DFT results

A S-for-Se substitution (S_{Se}) in Y₆Te₃Se₂ (C2/m) (1/6 substitution) was studied in r²SCAN+SOC, where its DOS within ~0.4 eV of EF equals 0.568 states/eV per atom.
A neutral Ca antisite on the La site (Ca_{La}) in CaLa₂Zn (Immm) (36 atoms/cell) was studied in r2SCAN, where its DOS within ~0.4 eV of EF equals 1.002 states/eV per atom.
A neutral Ca antisite on the Sn site (Ca_{Sn}) in CaZnSn (F-43m) (24 atoms/cell) was studied in r2SCAN, where its DOS within ~0.4 eV of EF equals 0.277 states/eV per atom.
NbRu3Al2 (P4/mmm) was studied in r²SCAN+SOC, where its DOS within ~0.4 eV of EF equals 0.418 states/eV per atom.